Computed values

Compound  Space group  Theory  Bulk modulus [GPa]
SrPd2As3P  Imm2  PBEsol  84